Crystal, Case, Method, Remark, Result
two-atom system of uncharged Ba and W in free space, "lowest-energy state found, zero impact parameter, as a function of c.m. collision energy", scalar-relativistic Hartree-Fock, not checked against measurements, classical turning point at 300 eV 1.022 Å; classical turning point at 1000 eV 0.761 Å; classical turning point at 3000 eV 0.560 Å
two-atom system of uncharged Be and Sn in free space, "lowest-energy state found, zero impact parameter, as a function of c.m. collision energy", scalar-relativistic LDA, not checked against measurements, classical turning point at 1 eV 1.710 Å; classical turning point at 3 eV 1.593 Å; classical turning point at 10 eV 1.361 Å; classical turning point at 30 eV 1.080 Å; classical turning point at 100 eV 0.799 Å; classical turning point at 300 eV 0.580 Å
an isolated pair of neutral S and La atoms, "lowest electronic state found, head-on collision, by centre-of-mass energy", scalar-relativistic CCSD(T), not checked against measurements, classical turning point at 1 eV 1.802 Å; classical turning point at 3 eV 1.745 Å; classical turning point at 10 eV 1.612 Å; classical turning point at 30 eV 1.410 Å; classical turning point at 100 eV 1.128 Å; classical turning point at 300 eV 0.842 Å
an isolated pair of neutral Ag and Pb atoms, "lowest electronic state found, head-on collision, by centre-of-mass energy", scalar-relativistic Hartree-Fock, not checked against measurements, classical turning point at 300 eV 1.024 Å; classical turning point at 1000 eV 0.765 Å; classical turning point at 3000 eV 0.562 Å
two-atom system of uncharged Kr and Cs in free space, "lowest-energy state found, zero impact parameter, as a function of c.m. collision energy", scalar-relativistic ωB97M-V, not checked against measurements, classical turning point at 1000 eV 0.698 Å; classical turning point at 3000 eV 0.4891 Å
two-atom system of uncharged Al and W in free space, "lowest-energy state found, zero impact parameter, as a function of c.m. collision energy", scalar-relativistic ωB97M-V, not checked against measurements, classical turning point at 300 eV 0.782 Å; classical turning point at 1000 eV 0.552 Å; classical turning point at 3000 eV 0.3838 Å
two-atom system of uncharged Ar and Ta in free space, "lowest-energy state found, zero impact parameter, as a function of c.m. collision energy", scalar-relativistic MP2, not checked against measurements, classical turning point at 300 eV 0.832 Å; classical turning point at 1000 eV 0.594 Å; classical turning point at 3000 eV 0.4221 Å
two-atom system of uncharged Rb and Rh in free space, "lowest-energy state found, zero impact parameter, as a function of c.m. collision energy", scalar-relativistic r2SCAN, not checked against measurements, classical turning point at 1000 eV 0.659 Å; classical turning point at 3000 eV 0.469 Å